atomic hydrogen on an amorphous InGaZnO4 surface with 6.9 OH groups per nm², adsorbate surface density 0.86 × 10¹⁸ m⁻²; r2SCAN+rVV10 (remark: not checked against measurements; a self-trapped state could be lower; the gap nearly closes, so it's sensitive to the cell and method; one small patch, and a learned potential made the glass; the surface is metastable, as it has a lower form; a bond of the surface opens); adsorption energy E_ads (negative = exothermic): -2.50 eV; E_ads (vs. ½ H2): -0.16 eV